Calculated properties

According to r2SCAN, an O atom (bonded to 2 In and 1 Ga; 2.80 Å from the defect) at an O vacancy holding one H (charge +1; as H on metal; the missing O was bonded to 3 Ga; nearest metals Ga at 1.6 Å, Ga at 2.8 Å, Ga at 2.9 Å, In at 3.1 Å and Ga at 3.5 Å) in non-crystalline In-Ga oxide of metal composition In:Ga = 1:2 (remark: not checked against measurements; a learned potential made the glass; without the cell's charged background, about 0.2 eV higher per unit of positive charge; with the core hole its sign may differ) has an initial-state O 1s binding-energy shift (relative to its element's mean in the defect-free film) of -0.42 eV and an initial-state O 1s binding-energy shift (relative to the same atom without the defect) of -0.24 eV.
According to r2SCAN, an O atom (bonded to 2 In and 1 Zn; 2.99 Å from the defect) at an O vacancy (charge +2; the missing O was bonded to 2 In and 1 Ga; nearest metals In at 2.0 Å, Ga at 2.1 Å, In at 2.7 Å, Zn at 3.1 Å and Ga at 3.1 Å) in amorphous phase of In-Ga-Zn-O with 4:1:1 cation stoichiometry (remark: not checked against measurements; a learned potential made the glass; without the cell's charged background, about 0.2 eV higher per unit of positive charge; with the core hole its sign may differ) has an initial-state O 1s binding-energy shift (relative to its element's mean in the defect-free film) of -0.22 eV and an initial-state O 1s binding-energy shift (relative to the same atom without the defect) of -0.07 eV.
At the r2SCAN level, an O atom (bonded to 1 In and 2 Ga; 3.50 Å from the defect) at interstitial H (charge -1; as a hydroxyl; nearest metals Ga at 2.2 Å, Ga at 2.4 Å, In at 2.7 Å, In at 3.0 Å and Ga at 3.2 Å) in non-crystalline In-Ga oxide of metal composition In:Ga = 1:5 (remark: not checked against measurements; a learned potential made the glass; metals trap two of the electrons, and in HSE06 such forms are almost never as stable as charge +1; includes a lasting rearrangement of the glass; without the cell's charged background, about 0.2 eV higher per unit of positive charge; with the core hole its sign may differ) shows an initial-state O 1s binding-energy shift (relative to its element's mean in the defect-free film) of 0.07 eV and an initial-state O 1s binding-energy shift (relative to the same atom without the defect) of -0.09 eV.
According to r2SCAN, an O atom (bonded to 3 Ga and 1 Zn; 3.47 Å from the defect) at interstitial H (charge -1; as a hydroxyl; nearest metals Ga at 2.4 Å, In at 2.4 Å, Ga at 2.5 Å, Zn at 2.6 Å and Ga at 2.7 Å) in amorphous phase of In-Ga-Zn-O with 1:4:1 cation stoichiometry (remark: not checked against measurements; a learned potential made the glass; metals trap two of the electrons, and in HSE06 such forms are almost never as stable as charge +1; without the cell's charged background, about 0.2 eV higher per unit of positive charge; with the core hole its sign may differ) has an initial-state O 1s binding-energy shift (relative to its element's mean in the defect-free film) of 0.01 eV and an initial-state O 1s binding-energy shift (relative to the same atom without the defect) of -0.65 eV.